Simulation summary

| compound | symmetry | functional | remark | density of electronic states g(E) within roughly 0.2 eV on either side of the Fermi level [states/eV per atom] | mean carrier speed at the Fermi energy [10⁵ m/s] |
|---|---|---|---|---|---|
| Fe | Fm-3m | GGA-PBE | doubtful | 1.738 | 3.528 |